Q: What does DFT-PBEsol give for Al (Fm-3m) (under a constant hydrostatic pressure of 4 GPa, in tension along [100], other stresses relaxed, stress and strain counted from the hydrostatic state)?
A: The tensile stress (true) at 1% extension is 0.92 GPa, the tensile stress (true) at 2.5% extension is 2.27 GPa, the tensile stress (true) at 5% extension is 4.38 GPa, the tensile stress (true) at 7.5% extension is 6.35 GPa, the tensile stress (true) at 10% extension is 8.19 GPa and the tensile stress (true) at 12.5% extension is 9.79 GPa.

Task: estimate the DFT-PBEsol result for aluminum nitride (P6₃mc) (hexagonal wurtzite, uniaxial [2-1-10] tension superimposed on a constant hydrostatic tensile preload of 2 GPa, other stresses relaxed, stress and strain zeroed after preloading).
Answer: tensile stress (true) at 15% extension 31.6 GPa, tensile stress (true) at 16.4% extension 32.3 GPa and tensile stress (true) at 17.5% extension 31.9 GPa

Task: estimate the DFT-r2SCAN result for carbon (Fd-3m) (under uniaxial tension along [110], all other stress components relaxed).
Answer: tensile stress (true) at 1% extension 11.5 GPa, tensile stress (true) at 2.5% extension 27.5 GPa, tensile stress (true) at 5% extension 50.6 GPa, tensile stress (true) at 7.5% extension 69.8 GPa, tensile stress (true) at 10% extension 85.3 GPa and tensile stress (true) at 12.5% extension 97.6 GPa

Task: estimate the DFT-PBEsol result for ruthenium (P6₃/mmc) (under uniaxial tension along [10-11], all other stress components relaxed).
Answer: tensile stress (true) at 10.6% extension 30.1 GPa, tensile stress (true) at 11.2% extension 27.1 GPa and tensile stress (true) at 12.5% extension -23.7 GPa

Task: estimate the DFT-PBEsol result for silicon (Fd-3m) (under uniaxial tension along [100], all other stress components relaxed).
Answer: tensile stress (true) at 1% extension 1.22 GPa, tensile stress (true) at 2.5% extension 3.12 GPa, tensile stress (true) at 5% extension 6.39 GPa, tensile stress (true) at 7.5% extension 9.74 GPa, tensile stress (true) at 10% extension 13.1 GPa and tensile stress (true) at 12.5% extension 16.3 GPa

Q: What does RPBE give for gallium nitride (P6₃mc) (wurtzite-type, stretched along [0001] with transverse and shear stresses relaxed to zero)?
A: The tensile stress (true) at 1% extension is 3.09 GPa, the tensile stress (true) at 2.5% extension is 7.65 GPa, the tensile stress (true) at 5% extension is 14.6 GPa, the tensile stress (true) at 7.5% extension is 20.5 GPa, the tensile stress (true) at 10% extension is 24.7 GPa and the tensile stress (true) at 12.5% extension is 26.1 GPa.

Q: What does DFT-r2SCAN give for gallium arsenide (F-43m) (relaxed [100] tensile loading at a fixed hydrostatic pressure of −2 GPa, stress and strain measured from equilibrium at that pressure)?
A: The tensile stress (true) at 15% extension is 12.8 GPa, the tensile stress (true) at 17.5% extension is 14.5 GPa, the tensile stress (true) at 20% extension is 15.9 GPa, the tensile stress (true) at 22.5% extension is 17.1 GPa, the tensile stress (true) at 25% extension is 17.9 GPa and the tensile stress (true) at 27.5% extension is 18.5 GPa.

Q: What does DFT-r2SCAN give for TaN (P-6m2) (WC-type structure, in uniaxial strain normal to (0001), lateral lattice held) (remark: past the first instability in r2SCAN)?
A: The tensile stress (true) at 15% extension is 85.9 GPa, the tensile stress (true) at 18% extension is 95.4 GPa, the tensile stress (true) at 21% extension is 103.0 GPa, the tensile stress (true) at 24% extension is 108.8 GPa, the tensile stress (true) at 27% extension is 113.1 GPa and the tensile stress (true) at 30% extension is 116.0 GPa.

Q: What does DFT-PBEsol give for molybdenum disilicide (I4/mmm) (C11b-type structure, tensile axis [101], uniaxial stress state) (remark: past the first instability in r2SCAN)?
A: The tensile stress (true) at 12.5% extension is 35.1 GPa, the tensile stress (true) at 15% extension is 36.4 GPa, the tensile stress (true) at 17.5% extension is 36.1 GPa and the tensile stress (true) at 20% extension is 33.8 GPa.

Task: estimate the DFT-r2SCAN result for nickel monoaluminide (Pm-3m) (uniaxial strain ⊥ (111), zero transverse strain) (remark: past the first instability in r2SCAN).
Answer: tensile stress (true) at 33% extension 29.3 GPa and tensile stress (true) at 36% extension 28.9 GPa

Task: estimate the RPBE result for germanium (Fd-3m) (under uniaxial tension along [211], all other stress components relaxed).
Answer: tensile stress (true) at 15% extension 10.4 GPa, tensile stress (true) at 17.5% extension 10.8 GPa, tensile stress (true) at 20% extension 10.9 GPa, tensile stress (true) at 21.2% extension 10.8 GPa and tensile stress (true) at 22.5% extension 10.3 GPa

Q: What does DFT-r2SCAN give for Cu (Fm-3m) (in tension along [110], other stresses relaxed)?
A: The tensile stress (true) at 1% extension is 1.46 GPa, the tensile stress (true) at 2.5% extension is 3.15 GPa, the tensile stress (true) at 5% extension is 4.94 GPa, the tensile stress (true) at 6.2% extension is 5.30 GPa, the tensile stress (true) at 7.5% extension is 5.41 GPa and the tensile stress (true) at 8.8% extension is 5.25 GPa.

Q: What does DFT-r2SCAN give for Al2O3 (R-3c) (corundum-type structure, in tension along [0001], other stresses relaxed) (remark: past the first instability in r2SCAN)?
A: The tensile stress (true) at 15% extension is 60.3 GPa, the tensile stress (true) at 17.5% extension is 66.0 GPa, the tensile stress (true) at 20% extension is 67.3 GPa, the tensile stress (true) at 21.2% extension is 66.7 GPa and the tensile stress (true) at 22.5% extension is 62.9 GPa.

Q: What does RPBE give for tungsten disilicide (I4/mmm) (C11b-type, stress-relaxed [100] tensile test, constant hydrostatic P = 8 GPa, stress and strain referenced to the unstretched crystal at P) (remark: past the first instability in r2SCAN)?
A: The tensile stress (true) at 13.8% extension is 37.2 GPa, the tensile stress (true) at 14.5% extension is 37.4 GPa, the tensile stress (true) at 15% extension is 37.2 GPa, the tensile stress (true) at 15.6% extension is 36.6 GPa, the tensile stress (true) at 16.2% extension is 35.6 GPa and the tensile stress (true) at 17.5% extension is 32.3 GPa.

Q: What does DFT-r2SCAN give for molybdenum (Im-3m) (uniaxial strain ⊥ (111), zero transverse strain)?
A: The tensile stress (true) at 1.2% extension is 4.64 GPa, the tensile stress (true) at 3% extension is 10.9 GPa, the tensile stress (true) at 6% extension is 19.6 GPa, the tensile stress (true) at 9% extension is 26.3 GPa and the tensile stress (true) at 12% extension is 31.4 GPa.

Q: What does RPBE give for lithium niobate (R3c) (LiNbO₃-type phase, stretched in the [10-11] direction under uniaxial stress conditions) (remark: the structure may change to another form before the highest stress)?
A: The tensile stress (true) at 7.5% extension is 4.79 GPa, the tensile stress (true) at 8.1% extension is 4.75 GPa and the tensile stress (true) at 8.8% extension is 4.73 GPa.

Q: What does RPBE give for ruthenium monosilicide (Pm-3m) (under uniaxial tension along [111], all other stress components relaxed) (remark: past the first instability in r2SCAN)?
A: The tensile stress (true) at 25% extension is 18.4 GPa, the tensile stress (true) at 27.5% extension is 18.5 GPa, the tensile stress (true) at 30% extension is 18.5 GPa, the tensile stress (true) at 32.5% extension is 18.5 GPa, the tensile stress (true) at 35% extension is 18.4 GPa and the tensile stress (true) at 37.5% extension is 18.4 GPa.

Task: estimate the DFT-r2SCAN result for hafnium oxide (P2₁/c) (baddeleyite, a < b < c, β = 100°, uniaxial strain perpendicular to (100), transverse lattice vectors fixed) (remark: past the first instability in r2SCAN).
Answer: tensile stress (true) at 12% extension 34.9 GPa and tensile stress (true) at 12.4% extension 35.1 GPa

Q: What does DFT-PBEsol give for silica (P3₁21) (α-quartz type, uniaxial deformation normal to (0001), no lateral cell relaxation)?
A: The tensile stress (true) at 42.8% extension is 53.8 GPa, the tensile stress (true) at 43.5% extension is 52.2 GPa, the tensile stress (true) at 44.2% extension is 50.6 GPa, the tensile stress (true) at 45% extension is 49.1 GPa, the tensile stress (true) at 45.8% extension is 47.8 GPa and the tensile stress (true) at 46.5% extension is 46.3 GPa.

Q: What does optB88-vdW give for tungsten diselenide (P6₃/mmc) (2H structure, tensile strain applied along [0001], other strain components free to relax)?
A: The tensile stress (true) at 12.5% extension is 1.73 GPa and the tensile stress (true) at 15% extension is 1.69 GPa.

Task: estimate the DFT-PBEsol result for InP (F-43m) (under a constant hydrostatic pressure of 4 GPa, in tension along [100], other stresses relaxed, stress and strain counted from the hydrostatic state).
Answer: tensile stress (true) at 1% extension 0.57 GPa, tensile stress (true) at 2.5% extension 1.48 GPa, tensile stress (true) at 5% extension 3.15 GPa, tensile stress (true) at 7.5% extension 4.99 GPa, tensile stress (true) at 10% extension 6.96 GPa and tensile stress (true) at 12.5% extension 9.02 GPa

Q: What does RPBE give for ceria (Fm-3m) (CaF2-type, under uniaxial tensile stress along [110])?
A: The tensile stress (true) at 1% extension is 1.24 GPa, the tensile stress (true) at 2.5% extension is 2.93 GPa, the tensile stress (true) at 5% extension is 5.32 GPa, the tensile stress (true) at 7.5% extension is 7.26 GPa, the tensile stress (true) at 10% extension is 8.81 GPa and the tensile stress (true) at 12.5% extension is 10.0 GPa.

Task: estimate the DFT-r2SCAN result for titanium disilicide (Fddd) (C54-type cell with c > a > b, one-dimensional strain along the normal to (100), lateral dimensions kept constant).
Answer: tensile stress (true) at 1.2% extension 3.74 GPa, tensile stress (true) at 3% extension 8.66 GPa, tensile stress (true) at 6% extension 14.9 GPa, tensile stress (true) at 9% extension 19.3 GPa, tensile stress (true) at 10.5% extension 20.7 GPa and tensile stress (true) at 11.2% extension 21.0 GPa

Task: estimate the RPBE result for InAs (F-43m) (in tension along [100], other stresses relaxed).
Answer: tensile stress (true) at 15% extension 7.38 GPa, tensile stress (true) at 17.5% extension 8.49 GPa, tensile stress (true) at 20% extension 9.45 GPa, tensile stress (true) at 22.5% extension 10.3 GPa, tensile stress (true) at 25% extension 10.9 GPa and tensile stress (true) at 27.5% extension 11.3 GPa

Task: estimate the RPBE result for cadmium telluride (F-43m) (under uniaxial tension along [110], all other stress components relaxed).
Answer: tensile stress (true) at 1% extension 0.35 GPa, tensile stress (true) at 2.5% extension 0.84 GPa, tensile stress (true) at 5% extension 1.63 GPa, tensile stress (true) at 7.5% extension 2.30 GPa, tensile stress (true) at 10% extension 2.89 GPa and tensile stress (true) at 12.5% extension 3.37 GPa

Q: What does DFT-PBEsol give for LiTaO3 (R3c) (LiNbO3-type structure, in tension along [0001], other stresses relaxed) (remark: past the first instability in r2SCAN)?
A: The tensile stress (true) at 15% extension is 28.0 GPa, the tensile stress (true) at 17.5% extension is 29.9 GPa, the tensile stress (true) at 20% extension is 30.6 GPa, the tensile stress (true) at 22.5% extension is 30.5 GPa and the tensile stress (true) at 25% extension is 29.9 GPa.

Q: What does DFT-PBEsol give for Ga2O3 (C2/m) (β-gallia-type structure, axes b < c < a, β = 104°, in uniaxial strain normal to (100), lateral lattice held)?
A: The tensile stress (true) at 1.2% extension is 2.48 GPa, the tensile stress (true) at 3% extension is 6.00 GPa, the tensile stress (true) at 6% extension is 10.9 GPa and the tensile stress (true) at 7.5% extension is 12.7 GPa.

Task: estimate the DFT-r2SCAN result for magnesium oxide (Fm-3m) (under uniaxial tension along [111], all other stress components relaxed).
Answer: tensile stress (true) at 1% extension 3.63 GPa, tensile stress (true) at 2.5% extension 9.03 GPa, tensile stress (true) at 5% extension 17.8 GPa, tensile stress (true) at 7.5% extension 26.2 GPa, tensile stress (true) at 10% extension 34.1 GPa and tensile stress (true) at 12.5% extension 41.4 GPa

Task: estimate the DFT-r2SCAN result for Ta (Im-3m) (in uniaxial strain normal to (100), lateral lattice held).
Answer: tensile stress (true) at 18% extension 28.3 GPa

Q: What does DFT-PBEsol give for RuAl (Pm-3m) (in uniaxial strain normal to (111), lateral lattice held) (remark: past the first instability in r2SCAN)?
A: The tensile stress (true) at 36% extension is 33.0 GPa, the tensile stress (true) at 39% extension is 32.8 GPa, the tensile stress (true) at 42% extension is 32.6 GPa, the tensile stress (true) at 45% extension is 32.4 GPa and the tensile stress (true) at 48% extension is 32.1 GPa.

Task: estimate the RPBE result for cobalt disilicide (Fm-3m) (fluorite phase, constant 2 GPa hydrostatic tensile prestress, uniaxial tension along [111] with all other stresses relaxed, stress and strain measured from the prestressed state).
Answer: tensile stress (true) at 1% extension 2.05 GPa, tensile stress (true) at 2.5% extension 4.84 GPa, tensile stress (true) at 5% extension 8.28 GPa, tensile stress (true) at 6.2% extension 8.82 GPa, tensile stress (true) at 7.5% extension 9.01 GPa and tensile stress (true) at 8.8% extension 9.33 GPa

Task: estimate the DFT-PBEsol result for strontium titanate (Pm-3m) (cubic perovskite structure, in tension along [111], other stresses relaxed) (remark: in r2SCAN the structure is unstable, or nearly so, even before it's strained).
Answer: tensile stress (true) at 15% extension 33.2 GPa, tensile stress (true) at 17.5% extension 37.2 GPa, tensile stress (true) at 20% extension 40.9 GPa, tensile stress (true) at 22.5% extension 44.1 GPa, tensile stress (true) at 25% extension 47.0 GPa and tensile stress (true) at 27.5% extension 49.6 GPa